Simulation summary

When Mg2HgSe3 (Cc) is calculated with rev-vdW-DF2 (remark: doubtful: it includes the strain energy of another functional's geometry), the ΔE<sub>f</sub> is -0.9 eV/atom.
We ran PET-OMat-S (machine-learned potential) on ordered Ta<sub>7</sub>Si<sub>0.5</sub>Ge<sub>0.5</sub> (Cmmm) and found that its ΔE<sub>f</sub> is 0.0 eV/atom.
When La<sub>3</sub>IrPd<sub>2</sub>Sn<sub>3</sub> (P-62m) is calculated with BEEF-vdW (remark: doubtful: it includes the strain energy of another functional's geometry), the ΔE<sub>f</sub> is -0.9 eV/atom.
When a sheet of WMo4Se10 (Cm) (1 layer) is calculated with rVV10, the ΔE<sub>f</sub> is -0.5 eV/atom.
We ran DFT-LDA on Ga6AlN7 (I-4m2) (remark: doubtful: it includes the strain energy of another functional's geometry) and found that its ΔE<sub>f</sub> is -0.9 eV/atom.
We ran GGA-PBEsol on La<sub>2</sub>Fe<sub>2</sub>Al<sub>2</sub>C (C2/m) and found that its ΔE<sub>f</sub> is -0.3 eV/atom.
When Cs<sub>2</sub>Ti<sub>2</sub>Te<sub>3</sub>Se (P1) is calculated with HSE06 hybrid DFT, the ΔE<sub>f</sub> is -1.2 eV/atom.
When SrPb5Te6 (P-31m) is calculated with GGA-PBEsol, the ΔE<sub>f</sub> is -0.5 eV/atom.
When Na<sub>3</sub>MoO<sub>3</sub>F<sub>3</sub> (R3) is calculated with HSE06 hybrid DFT, the ΔE<sub>f</sub> is -2.5 eV/atom.
When Pd<sub>2</sub>Ni<sub>3</sub>GeSi<sub>3</sub> (Amm2) is calculated with WC, the ΔE<sub>f</sub> is -0.4 eV/atom.
We ran r2SCAN meta-GGA on K<sub>3</sub>NbO<sub>2</sub>S<sub>2</sub> (Fmm2) and found that its ΔE<sub>f</sub> is -2.0 eV/atom.
We ran HSE06 hybrid DFT on Sc3AsSe (P21/m) (remark: doubtful: it includes the strain energy of another functional's geometry) and found that its ΔE<sub>f</sub> is -1.3 eV/atom.
We ran HSE06 hybrid DFT on TaNbRh6Co6Al2 (Imm2) and found that its ΔE<sub>f</sub> is -0.1 eV/atom.
We ran PET-OMat-S (machine-learned potential) on Sc4Pd2NiZn (R-3m) and found that its ΔE<sub>f</sub> is -0.7 eV/atom.
We ran DFT-LDA on La<sub>6</sub>In<sub>2</sub>CN (Fm-3m) (remark: doubtful: it includes the strain energy of another functional's geometry) and found that its ΔE<sub>f</sub> is -0.6 eV/atom.
When tetragonal Heusler Rh<sub>2</sub>CoSb is calculated with r2SCAN meta-GGA, the ΔE<sub>f</sub> is -0.2 eV/atom.
We ran rMS-RPBEl on CaSn<sub>2</sub> (R-3m) (remark: doubtful: it includes the strain energy of another functional's geometry) and found that its ΔE<sub>f</sub> is -0.5 eV/atom.
When TiPdSi<sub>2</sub> (P4/mmm) is calculated with r2SCAN meta-GGA, the ΔE<sub>f</sub> is -0.5 eV/atom.
We ran BEEF-vdW on Ca<sub>2</sub>RuRhO<sub>6</sub> (C2/m) (remark: doubtful: it includes the strain energy of another functional's geometry) and found that its ΔE<sub>f</sub> is -1.8 eV/atom.
When Cs<sub>2</sub>CaCd<sub>2</sub>S<sub>4</sub> (C2/m) is calculated with HSE06 hybrid DFT, the ΔE<sub>f</sub> is -1.3 eV/atom.
We ran r2SCAN+rVV10 on Pb<sub>2</sub>SnSSe<sub>2</sub> (P-3m1) (remark: doubtful: it includes the strain energy of another functional's geometry) and found that its ΔE<sub>f</sub> is -0.6 eV/atom.
When Fe2Ir2O7 (Fd-3m) is calculated with r2SCAN meta-GGA (remark: not the ground state), the ΔE<sub>f</sub> is -1.1 eV/atom.
We ran SevenNet-l3i5+D3(BJ) (machine-learned potential) on chalcopyrite AgAlS2 (I-42d) and found that its ΔE<sub>f</sub> is -0.8 eV/atom.
We ran BEEF-vdW on RbNa<sub>2</sub>TaSe<sub>4</sub> (I-42m) (remark: doubtful: it includes the strain energy of another functional's geometry) and found that its ΔE<sub>f</sub> is -1.1 eV/atom.